First-principles data

- CCrMoN (space group P-6m2), pressurized to 2 GPa: GGA-PBEsol a-axis length 2.762 angstrom, unit-cell parameter c 10.82 angstrom, volumetric mass density 8.083 g/cm^3, ⟨d_NN⟩ 2.053 angstrom, min. C–1NN distance 2.026 angstrom, maximum distance from C to its first-shell neighbors 2.155 angstrom
- GeSi (space group P-3m1), +4.5% isotropic strain within the (0001) plane: GGA-PBE a-axis length 4.130 angstrom, unit-cell parameter c 19.37 angstrom, volumetric mass density 3.508 g/cm^3, ⟨d_NN⟩ 2.456 angstrom, min. Si–1NN distance 2.449 angstrom, maximum distance from Si to its first-shell neighbors 2.506 angstrom
- Br2MnO2Ti (space group Pmm2), ε_[100] = +2%, uniaxial: r²SCAN maximum spin magnetic moment on a single atom 4.452 μB
- Sr2SmCrTe5 (space group Cmc21): GGA-PBE a-axis length 4.514 angstrom, lattice parameter b 19.88 angstrom, unit-cell parameter c 13.67 angstrom